First-principles data

| Formula | Space group | System | Functional | Remark | Result |
|---|---|---|---|---|---|
| amorphous 1:3:2 indium-gallium-zinc oxide | - | Ga atom (bonded to 4 O; 2.98 Å from the defect) at interstitial H (charge +1; as a hydroxyl; nearest metals Zn at 2.3 Å, Ga at 2.3 Å, Zn at 2.8 Å, Ga at 2.9 Å and Ga at 3.0 Å) | LAK on r²SCAN geometries | such values missed their lab check; a learned potential made the glass; includes a lasting rearrangement of the glass | quadrupole interaction constant C_Q of the ⁷¹Ga nucleus 13.8 MHz |
| bare amorphous HfO2 | - | C atom (in C2H3O2; bonded to 3 H and C) of reacted acetic acid (split into C2H3O2 (on Hf) and H (on O)), coverage 0.84 per nm² | HSE06 ΔSCF on r²SCAN+rVV10 geometries | not checked against measurements; one small patch, and a learned potential made the glass; other products may be lower | ΔBE(C 1s) vs. C bonded to 3 H and C in AcOH(g) -1.02 eV |
| Si | Fd-3m | interstitial Ar at the perfect screw dislocation, Burgers vector 1/2⟨110⟩, line along ⟨110⟩, core structure: glide set, reconstructed with a double period, one defect per 15.4 Å of line | HSE06 on r²SCAN geometries | the same calculation in r2SCAN missed its lab check; the core shifts or is rebuilt, so it depends on the defects' spacing | E_b to the dislocation (q = 0, E_b > 0 attractive) 5.41 eV |
| amorphous 5:1:6 indium-gallium-zinc oxide | - | O atom (of a hydroxyl; neighbours Zn at 1.98 Å (which has 4 O), Zn at 2.00 Å (4 O), In at 2.20 Å (5 O); H at 1.007 Å; 1.01 Å from the defect) at interstitial H (charge +1; as a hydroxyl; nearest metals Zn at 2.4 Å, Zn at 2.4 Å, In at 2.6 Å, Ga at 2.7 Å and In at 2.9 Å) | LAK with a full core hole on r²SCAN geometries | such values missed their lab check; a learned potential made the glass | E_onset(with defect) − E_onset(without defect) for the same atom's O K-edge absorption 2.29 eV; defect-induced shift of the same atom's O K-edge absorption centroid 1.08 eV |
| polar orthorhombic (Pca21) HfO2 with Sr on 6.25% of the cation sites and Nb on 12.5% of the cation sites | - | stress-free, one quasi-random Hf26Nb4Sr2O64 cell | r²SCAN+rVV10 | not checked against measurements | tr(ε_∞)/3 4.90 |
| h-BN | No. 194 | magnesium–carbon complex (Mg_B–C_B), at the measured lattice, charge +1, C1 symmetry, local vibrational mode: the only one, mainly a stretch of N-C | RPBE | may lie within the host's longitudinal optical band | harmonic frequency ω 1569 cm^-1 |
| zinc blende SiGe | No. 216 | phosphorus–phosphorus complex (P_Si–P_Ge), an ordered alloy, charge +1, C3v symmetry, atom: the defect's P nearest to Ge, with 3 Ge and 1 P as neighbours | r²SCAN | - | maximum eigenvalue of the atom's 3×3 on-site Hessian block (all other atoms frozen) 11.5 eV/Å²; intermediate principal value of the onsite force-constant tensor Φ_ii (all other atoms clamped) 11.5 eV/Å²; smallest eigenvalue of the on-site force-constant matrix with all other atoms held fixed 5.06 eV/Å² |
| wurtzite GaN | No. 186 | manganese–indium complex (Mn_Ga–In_Ga), charge +1, spin 3/2, about C1 symmetry, nucleus: Ga with 4 N at 1.93 to 1.99 Å, 3.21 Å from the atom with the most spin | DD-PBE0 on HSE06 geometries | - | nuclear quadrupole coupling constant (NQCC) of gallium-69 13.0 MHz; N↑ − N↓ in the atom's Voronoi cell 0.012 electrons |
| Al(N(CH3)2)Cp adsorbed on Al/Cu-terminated θ-CuAl2(101) | - | - | rev-vdW-DF2 | - | minimum bond length from adsorbed-species aluminum to surface copper 2.32 angstrom; shortest bond from adsorbate Al to surface Al 2.88 angstrom; minimum bond length from adsorbed-species nitrogen to surface aluminum 2.00 angstrom; intra-adsorbate Al–N bond length 2.00 angstrom; maximum C-N bond length within the adsorbate 1.49 angstrom; longest C-C bond length in the adsorbate 1.46 angstrom |
| structurally distorted (100)-oriented cubic TaN with a bare surface | - | surface Ta atom (bonded to 5 N, and to Cl and W of the adsorbate; 0.4 Å below the adsorbate-free surface's top heavy atom; one of 2 alike) beside intact adsorbed WCl5, adsorbate coverage of 0.65 per nm² | PBEsol ΔSCF on r²SCAN+rVV10 geometries | its lab check passed, but had no case like this; the thin slab distorts; the surface is metastable, as it has a lower form; the slab is probably too thin, so it may be 0.4 eV off | Ta 4f7/2 CLS relative to the substrate component -0.03 eV |
| bare Ru(0001) surface | - | band of the umbrella of CH3 bonded to three Ru (one mode per cell) at the reacting site before the step Me* → CH2* + H* (earlier: Me is adsorbed alone), 1.0 nm² surface cell | r²SCAN+rVV10 | such values missed their lab check in r2SCAN+rVV10 | harmonic frequency ω 1190 cm^-1; harmonic vibrational frequency upon H-to-D isotopic substitution 894 cm^-1 |
| H at the Σ5 (001) twist grain boundary in fcc Cu | - | 1 solute atom per 0.64 nm² | r²SCAN | only its sign was checked against measurements | solute-induced change in the work of separation per solute atom in the Rice-Wang model, lowest-energy site on either fracture surface (negative = embrittling) -0.48 eV; work of separation with solute minus that without, per area (solute at the most stable site of either fracture surface) -0.12 J/m^2 |
| beta-Si3N4 | - | substitutional aluminum impurity at the silicon site, charge 0, 1 unpaired e⁻, defect conc. 1E20/cm³, temp. 300 K, BTE-RTA | r²SCAN + T-matrix and Boltzmann transport | this method missed its lab check; leaves out scattering by the defect's spin or reorientation; this method makes the pure crystal's conductivity far too high; sensitive to a small gap between the defect's levels | cut-off frequency below which phonon modes account for 50% of the lattice heat conduction 3.8 THz; cutoff phonon mean free path for 50% accumulation of κ_lat 360 nm |
| amorphous In-Ga oxide (In:Ga = 1:2) | - | O atom (bonded to 3 In and 1 Ga; 3.69 Å from the defect) at interstitial H (charge +1; as a hydroxyl; nearest metals Ga at 2.3 Å, In at 2.4 Å, In at 2.6 Å, Ga at 2.7 Å and In at 2.9 Å) | r²SCAN | such values missed their lab check; a learned potential made the glass | C_Q (e²qQ/h) of ¹⁷O 1.34 MHz; η_Q 0.85 |
| aqueous cleavage of the Si-B bond of SiH2(OH)-BH3⁻ (a cluster model of boron-doped silicon) by HF2⁻ with NH4⁺ | - | direct mechanism with no adduct intermediate, 3 additional explicit waters, preformed etchant complex at 1 mol/L | LC-ωPBE-D3(BJ)/SMD//B3LYP-D4 | this method missed its lab check | Gibbs free energy of the reactant complex relative to the separated reactants at 25 °C 23.4 kJ/mol; free energy of activation for step 1 (hydrogen transfer) relative to the separate reactants at 25 °C 87.5 kJ/mol; free energy ΔG_int at 25 °C of the reaction intermediate prior to bond scission relative to the free reactants 39.8 kJ/mol; ΔG of the product complex vs. separated reactants (25 °C) -84.5 kJ/mol |
| the gas-phase dissociation SbH2(NiPr2)⁺ → SbH2⁺ + NiPr2 | - | - | ωB97M-V//ωB97X-D3(BJ) | not checked against measurements; the ion is at best metastable | dissociation energy (T = 0 K) 3.38 eV |
| cleavage of hydrogen from surface-bound CH3CH2CH2C, with CH3CH2CHC and H both staying adsorbed, on Ni2Al3(10-11) terminated by aluminum | - | - | optB88-vdW//rev-vdW-DF2 | not checked against measurements | reaction energy with each species adsorbed separately 0.21 eV |
| wurtzite AlN | No. 186 | titanium–oxygen complex (Ti_Al–O_N), charge -1, spin 3/2, about C1 symmetry, nucleus: Ti with 3 N at 2.06 to 2.21 Å and 1 O at 2.16 Å, part of the defect and with the most spin | r²SCAN on HSE06 geometries | - | N↑ − N↓ in the atom's Voronoi cell 1.870 electrons |
| amorphous In-Ga-Zn oxide (In:Ga:Zn = 3:1:1) | - | Ga atom (neighbours O at 1.81, 1.83, 1.89 and 1.91 Å; nearest metal Ga at 2.63 Å; 2.86 Å from the defect) at an O vacancy (charge +2; the missing O was bonded to 2 In, 1 Ga and 1 Zn; nearest metals Zn at 2.3 Å, In at 2.5 Å, In at 2.7 Å, Ga at 2.9 Å and In at 3.1 Å) | HSE06 ΔSCF on r²SCAN geometries | not checked against measurements; a learned potential made the glass; without the cell's charged background, about 0.2 eV higher per unit of positive charge | gallium 2p core-level binding energy minus its mean value in the film without defects 0.22 eV |
| reaction Ni(CH2CHCH2)(Cp)* → Ni(CH2CHCH2)* + (Cp)* on Ni/Si-terminated NiSi(111) precovered with 3.5 CH3 per nm² | - | supercell area of 1.16 nm² | rev-vdW-DF2 | this method missed its lab check on clean surfaces' barriers; the barrier may be far too high, as the path may not begin at the reactant's lowest pose; the layer rearranges into a higher form than its reference, and a lower one may exist; the clean surface was searched harder than the layer; the clean surface's value is doubtful; it binds differently on the clean surface | transition-state destabilisation relative to the clean surface, both energies referenced to the gas (positive = less stable) 1.07 eV |
| amorphous Ga2O3 | - | 15 non-hydroxyl O atoms (those within 4 Å of the defect) at interstitial H (charge -1; as a hydroxyl; nearest metals Ga at 2.4 Å, Ga at 2.4 Å, Ga at 2.5 Å, Ga at 3.0 Å and Ga at 3.2 Å) | r²SCAN | not checked against measurements; a learned potential made the glass; metals trap two of the electrons; without the cell's charged background, about 0.2 eV higher per unit of positive charge | mean initial-state ΔE_B(O 1s) relative to the same atoms with no defect -0.03 eV |
| removal of CO from gaseous Ni(CO)3(PH3) to leave Ni(CO)2(PH3) | - | - | CCSD(T)//ωB97X-D3(BJ) | not checked against measurements; some of this molecule's thresholds have a large triples correction | bond dissociation energy D_0 1.36 eV |
| cubic Sc2O3 | Ia-3 | Mg on Sc's site next to interstitial H, charge 0, on the Sc site with 6 O at 2.08 to 2.16 Å, atom: Mg with 1 H at 2.02 Å and 6 O at 2.05 to 2.19 Å, part of the defect | HSE06 ΔSCF on r²SCAN geometries | such values missed their lab check, which had only other elements; the frozen core may make Mg's shifts 10 to 20% too large | Mg 2p core-level binding energy shift relative to substitutional Mg on the Sc site in charge state -1 0.43 eV |
| C | No. 227 | substitutional platinum dopant, spin-polarized, total moment 0 μB at charge state +2 and 1 μB at charge state +1 | r²SCAN | such values missed their lab check | structural relaxation energy of the q = +2 state from the atomic positions of the q = +1 state 0.25 eV; Huang-Rhys parameter for charge state +2, from the relaxed geometry of charge state +1 8.2; effective phonon energy at charge +2, +2/+1 configuration coordinate 31 meV; structural relaxation energy of the q = +1 state from the atomic positions of the q = +2 state 0.23 eV; Huang-Rhys parameter for charge state +1, from the relaxed geometry of charge state +2 7.7; effective phonon energy at charge +1, +2/+1 configuration coordinate 30 meV |
| reaction 9/13 ZrAl3(s) + Al(CH3)3(g) → 10/13 Al4C3(s) + 9/13 ZrC(s) + 9/2 H2(g) | - | - | RPBE//rev-vdW-DF2 | this method missed its lab check, putting depositions too far uphill | electronic energy change of the reaction, ΔE 1.48 eV; free energy change of the reaction at 200 °C, 1 bar of each gas -0.71 eV; free energy change of the reaction at 300 °C, 1 bar of each gas -0.99 eV; free energy change of the reaction at 400 °C, 1 bar of each gas -1.29 eV |
| indium gallium zinc oxide (InGaZnO4) | No. 10 | substitutional tungsten impurity at the indium site, Ga and Zn ordered in rows, charge +2, spin 1/2, on the In site with 6 O at a mean 2.19 Å, about Ci symmetry, nucleus: O with 1 Ga at 1.97 Å and 3 In at 2.17 to 2.27 Å, 3.95 Å from the atom with the most spin, mean of 2 alike | r²SCAN on HSE06 geometries | sensitive to the k-mesh | ¹⁷O C_Q -1.58 MHz; N↑ − N↓ in the atom's Voronoi cell 0.007 electrons |
| 3C-SiC | No. 216 | boron–boron complex (B_Si–B_Si), 3C polytype, charge -1, spin 1/2, about Cs symmetry, nucleus: B with 4 C at 1.67 to 1.79 Å, part of the defect, 1.67 Å from the atom with the most spin | HSE | in a test radical the isotropic part was over 25% off the all-electron value | smallest-magnitude principal value of the ¹¹B hyperfine tensor -16.7 MHz; boron-11 HFC principal value (second largest in magnitude) -20.6 MHz; ¹¹B principal hyperfine component A_zz (largest in magnitude) -21.7 MHz; core spin-polarisation contribution to the ¹¹B Fermi contact term 1.46 MHz |
| the aqueous equilibrium [Ca(C3H2O4)(H2O)7] ⇌ [Ca(C3H2O4)(OH)(H2O)5]⁻ + H2O + H⁺ | - | ligand, in any protonation state: malonate | r²SCAN-D4/SMD//B3LYP-D4 with no outer waters and a literature proton hydration energy | the same calculation in ωB97M-V/SMD missed its lab check; the method's mean absolute error on like measurements is 4.0 log units | ionisation constant pKa at 25 °C 16.5 |
| amorphous In-Zn oxide (In:Zn = 1:3) | - | O atom (bonded to 1 In and 3 Zn; 2.97 Å from the defect) at an O vacancy (charge 0; the missing O was bonded to 1 In and 3 Zn; nearest metals In at 1.7 Å, Zn at 1.8 Å, Zn at 2.1 Å, Zn at 2.5 Å and In at 3.3 Å) | r²SCAN | such values missed their lab check; a learned potential made the glass; it may ionize in a larger cell | C_Q (e²qQ/h) of ¹⁷O 4.45 MHz; η_Q 0.45 |
| the aqueous oxidation of the Ge-Si bond of GeH2-Si on an edge of a ten-atom cage cut from silicon and capped with H, as on a (100) face, with Si elsewhere (a cluster model of SiGe) by peracetic acid | - | 3 further explicit waters, etchant at 1 mol/L, an alternative to the lowest path found, one-step oxidation | r²SCAN-D4/SMD//B3LYP-D4 | this method missed its lab check; ωB97M-V's barriers for Ge and SiGe are far above those from measured etch rates | free energy of activation ΔG_act (25 °C, max. rise from reactants or any prior minimum) 77.9 kJ/mol |
| HCHO on Ir(100) | - | - | detailed balance with unit sticking on rev-vdW-DF2 | this method missed its lab check on binding energies | desorption rate constant at 200 °C, log10(k/s⁻¹) 1.8; desorption rate constant at 300 °C, log10(k/s⁻¹) 4.5; desorption rate constant at 400 °C, log10(k/s⁻¹) 6.4 |
| a shorted capacitor of polar (Pca21) ZrO2 (001) between W(110) electrodes | - | 8 cation planes thick, bcc W strained to fit the film, abrupt single-domain model, polarization counted from cubic fluorite, with 1/2 O removed and 1/2 F added for each outermost cation at its top interface, polarized toward the top interface, at the interface that the polarization points toward | r²SCAN+rVV10 | not checked against measurements | 2D density of Zr(film)···W(electrode) close contacts 27.5 per nm²; d_min(Zr_film–W_electrode) 2.78 angstrom; mean interfacial bond length between film Zr and electrode W 3.24 angstrom |